{"formula": "R3m InGaZnO4 with 11.1% of the Zn atoms replaced by Mn (1.4×10²¹ cm⁻³)", "case": "layered Ga/Zn ordering, periodically repeated neutral impurities, r2SCAN lattice of the pure host crystal, spin-orbit coupling not included", "xc": "HSE06 on r²SCAN geometries", "remark": "not checked against measurements; the valence band edge is ill-defined", "shift of the lowest majority-spin VBM-derived level upon doping [eV]": -0.197, "spectral weight carried by the lowest level split from the top of the valence band, for majority spin [%]": 50, "ΔE_VBM (doped − undoped, 2nd-lowest sublevel, maj. spin) [eV]": 1.073, "share of the valence-band-edge spectral weight in its second-lowest split component (majority spin) [%]": 34}
{"formula": "aqueous cleavage of the Ti-N bond of Ti(OH)3-NHTi(OH)3 (a cluster model of the oxidised surface of a nitride of Ti) by water (helped by NH3)", "case": "hydrolysis in 1 M etchant with 3 extra explicit solvent waters", "xc": "r²SCAN-D4/SMD//B3LYP-D4", "remark": "this method missed its lab check; includes the metal's uptake of water; the metal may hold too few waters; forms with a further bridge, which can be much lower, were left out", "G(TS) − ΣG(isolated reactants) for Ti–N bond cleavage at 25 °C [kJ/mol]": -33.1}
{"formula": "gallium phosphide (GaP)", "case": "Pt substitutional on Ga, charge -3, atom: Ga with 4 P at 2.30 to 2.39 Å, 3.8 Å from the defect", "xc": "DFT (r2SCAN)", "ground-state q_Bader(Ga) [e]": 0.77, "change in Ga Bader charge relative to the perfect crystal [e]": -0.03}
{"formula": "amorphous 5:1:6 indium-gallium-zinc oxide", "case": "O atom (bonded to 3 In and 1 Zn at 2.05 to 2.24 Å), quenched, defect-free, sample ID 6", "xc": "DFT (r2SCAN)", "remark": "such values missed their lab check; a learned potential made the glass", "C_Q (e²qQ/h) of ¹⁷O [MHz]": 2.41, "asymmetry parameter of the nuclear quadrupole interaction": 0.88}
{"formula": "aqueous conversion of [Pb(C2H3O2)2(H2O)] (roughly square pyramidal, singlet, ligand bound by 4 carboxyl O) to [Pb(C2H3O2)2] (pyramidal, with the ion at the apex, singlet, ligand bound by 4 carboxyl O)", "case": "balanced by liquid water; ligand, in any protonation state: acetate", "xc": "LC-ωPBE-D3(BJ)/SMD//B3LYP-D4 with no outer waters", "remark": "not checked against measurements", "standard Gibbs energy change at 25 °C [kJ/mol]": -1.3}
{"formula": "the intermediate in the aqueous oxidation of the Si-Si bond of SiH(SiH3)F-SiH3 (a cluster model of silicon) by peracetic acid with HF", "case": "3 further explicit waters, etchant at 1 mol/L, its parts already together, multistep oxidation; at this point: adduct", "xc": "ωB97M-V/SMD//B3LYP-D4", "Wiberg bond order between the central Si and the leaving Si": 0.96, "IAO partial charge of the central Si [e]": 0.74, "intrinsic atomic orbital (IAO) charge of the departing silicon [e]": 0.34, "Wiberg index of the Si–O bond just formed": 0.34}
{"formula": "solute Mo at the coherent Ir(111)/Ru(0001) heterointerface", "case": "one solute atom per 0.77 nm², with Ru strained 0.5% and 0.5% to fit a 1:1 surface-cell match at 0° rotation", "xc": "DFT (PBEsol)", "remark": "the same calculation in r2SCAN missed its lab check; an idealized interface, with no sites tried inside the Ru; the conductor would break within itself first", "ΔW_sep per solute atom (Rice-Wang), solute on the Ru fracture surface, negative for embrittlement [eV]": 2.23}
{"formula": "α-cristobalite SiO2(101) surface with 4.9 single silanol groups per nm²", "case": "W atom (in Cl3H2NW; bonded to N and 3 Cl, and to 2 O of the surface) of the adsorbed product of the step O-WCl4* + NH3 → O-WCl3(NH2)* + HCl (earlier: WCl5 binds at O-H and loses Cl as HCl), coverage = 0.61/nm2", "xc": "r²SCAN+rVV10", "remark": "the product may have lower forms", "tungsten–nitrogen bond length [Å]": 1.89, "distance from W to its nearest bonded Cl neighbour [Å]": 2.31, "length of the longest tungsten–chlorine bond [Å]": 2.36, "shortest W–O_surf bond distance [Å]": 1.88, "longest adsorbate–surface W–O bond [Å]": 2.43, "height above the topmost non-hydrogen atom of the adsorbate-free surface [Å]": 1.3}